First-principles data

According to r2SCAN, monoclinic AsBrEuO$_{2}$ [P2$_{1}$/m, #11] has a Eu magnetic moment of 6.72 μ_B.
According to r2SCAN, Cu2AgAl [Pmmn] has an unscreened Drude ħω_p of 7.85 eV, a smallest principal Drude plasma energy ħω_p of 7.30 eV, a lowest plasmon energy of 13.35 eV, a Q$_{LSP}$ (−ε′/ε″) at 633 nm of 2.8, a solar absorptance α$_{s}$ (opaque) of 22 % and a fraction of daylight transmitted by a 10-nm-thick film of 54 %.